Simulation summary

compound & system & functional & remark & l = 0 component of the spin population in the atom's PAW augmentation sphere [electrons] & p-orbital spin population in the atom's PAW sphere [electrons] \\
\hline
a-InGaZnO4 model prepared by cooling at 3 K/ps & O atom (neighbours Ga at 1.82 Å (which has 3 O), Zn at 1.96 Å (4 O), In at 2.19 Å (5 O); 1.95 Å from the defect) at an O vacancy (charge +1; the missing O was bonded to 3 Ga; nearest metals Ga at 1.9 Å, Ga at 1.9 Å, Ga at 2.2 Å, Ga at 2.9 Å and Zn at 3.4 Å) & r2SCAN & a learned potential made the glass; this form is never the stable one in HSE06 & 0.004 & 0.068 \\